| Compound | Space group | Case | experiment | Functional | Remark | Result |
|---|---|---|---|---|---|---|
| Cd4Zn2Te5S | P1 | - | - | Stillinger-Weber (force field) | - | volume 30.3 Å³/atom |
| Ga2AlAs2Sb | P3m1 | Te-for-As substitution (Te_As) (next to 3 Al and 1 Ga), 1/8 substitution | - | DFT-PBEsol | doubtful | substitution energy 0.70 eV |
| W2GeSi3(010) slab | Amm2 | film thickness 6.9 Å | - | DFT-PBEsol | - | work function 4.42 eV |
| nickel | R-3m | neutral N in an interstitial position (N_i), referenced to the elemental phases, 27 atoms per supercell, biaxial ε_∥ = +1.6% in (111) | - | PET-OMat-S (machine-learned potential) | - | formation energy 0.36 eV |
| germanium diselenide(110) slab | I-42d | film thickness 10.7 Å | bulk GeSe2 (amorphous): optical gap 2.25 eV | HSE06@PBE | - | calculated band gap 2.34 eV |
| arsenic | - | two-dimensional structure, +2% in-plane biaxial strain | - | HSE06+D3(BJ) | - | ionization potential 4.28 eV |
| ScGe2SbTe5 | P3m1 | neutral antisite Te on the Ge sublattice (Te_Ge) (site 1 of 2), 36-atom cell, chemical potentials of the pure elements | - | rev-vdW-DF2 | - | formation energy 1.53 eV |
| Ga6Te2SeS3 | - | two-dimensional structure | - | DFT-PBE | - | energy of mixing from Ga3TeSe2 and Ga3TeS2 as such sheets 0.757 meV/atom |
| rock-salt hafnium carbide | Fm-3m | - | formation enthalpy -218.8 kJ/mol | DFT-PBE | - | formation energy -1.01 eV/atom |
| WSSe | R3m | - | - | DFT-r2SCAN | - | hole mass (harmonic mean over directions) 0.668 m_e |
| Hg2Zn3S4Se | Cm | neutral antisite Zn on the Hg sublattice (Zn_Hg) (next to 4 S), 30-atom supercell | - | DFT-PBEsol | - | mean outward shift of the defect site's first shell of neighbours -0.177 Å; largest shift of a host atom 0.201 Å |
| Ga5P4As(010) slab | Cm | film thickness 3.9 Å | - | HSE06@PBE | - | electron affinity 3.42 eV |
| potassium chloride(001) slab | - | film thickness 9.4 Å | KCl (Fm-3m): ionisation energy 8.72 eV (photoelectric threshold) | DFT-PBEsol | - | ionization potential 6.23 eV |
| Pt2AgCu4Al3(010) slab | Cm | film thickness 4.2 Å | - | DFT-PBEsol | doubtful | density of states within about 0.2 eV of the Fermi level 0.331 states/eV per atom |
| GaAlSbP | P3m1 | - | - | DFT (LDA) | - | density of states within about 0.4 eV of the Fermi level 0.088 states/eV per atom |
| Na6Cl5I | Cmmm | neutral vacant Na site (Va_Na) (site 1 of 4), 24-atom supercell | - | PBE+D4 | - | calculated widest gap near the Fermi level 4.423 eV; calculated gap between filled and empty levels 0.000 eV |
| Ca | - | (110) film, about 14 Å thick, with Sr for the outermost Ca | - | DFT-PBEsol | - | density of states within about 0.2 eV of the Fermi level 1.438 states/eV per atom |
| niobium phosphide(110) slab | I41md | film thickness 4.7 Å | - | DFT-PBEsol | - | surface energy 2.30 J/m2 |
| SiGeC4N8 | P-43m | - | - | DFT-PBE | - | highest zone-centre vibration of the computed cell 2435 cm⁻¹ |
| W3S3TeSe2 | Cm | - | - | rev-vdW-DF2 | - | volume 20.1 Å³/atom |
| Ge2STe | Pm | Sb substituting for Te, 25% Sb | - | DFT-PBE | - | lattice constant a 4.306 Å; lattice constant b 3.973 Å; lattice constant c 5.891 Å; mean distance from the doped site to its 6 nearest neighbours 2.914 Å; change in volume per atom -3.548 % |
| SnGe2Si7 | P1 | - | - | r²SCAN+SOC | - | hole mass (harmonic mean over directions) 0.192 m_e |
| Ag2Mg3Zn | P63/mmc | - | - | PET-OMAD-S (machine-learned potential) | - | volume 18.7 Å³/atom |
| wurtzite CdSe | P63mc | (10-10) surface, 15.2 Å film | CdSe (wurtzite, P63mc): ionisation energy 6.62 eV (photothreshold) | DFT-PBE | - | ionization potential 5.69 eV |
| SiGe2C2 | Cm | - | - | DFT-PBE | - | density of states within about 0.4 eV of the Fermi level 0.121 states/eV per atom |
| RuIr(110) slab | P4/mmm | film thickness 7.7 Å | - | DFT-PBE | - | work function 5.25 eV |
| Ti2CuAl | Pmmm | neutral antisite Al on the Cu sublattice (Al_Cu), 32-atom cell, chemical potentials of the pure elements | - | DFT-PBEsol | - | formation energy -0.64 eV |
| W2MoSi6 | C222 | neutral vacant W site (Va_W), 36-atom cell, chemical potentials of the pure elements | - | DFT-PBE | doubtful: it includes the strain energy of another functional's geometry | formation energy 2.19 eV |
| BeSnP2 | - | slab cut parallel to the (110) plane, roughly 10 angstroms thick, using the ordered phase's crystallographic axes | - | PBE+D3 | - | ionization potential 5.22 eV |
| Si5C | I-4m2 | B-for-C substitution (B_C), 1/5 substitution | - | DFT-PBE | doubtful | density of states within about 0.4 eV of the Fermi level 0.140 states/eV per atom |
| pyrite-type PtBi2 | Pa-3 | (001) surface, 13.7 Å film | - | DFT-PBE | - | work function 4.07 eV |
| rock-salt MgSe | Fm-3m | (001) surface, 10.9 Å film | - | DFT (LDA) | - | ionization potential 5.54 eV |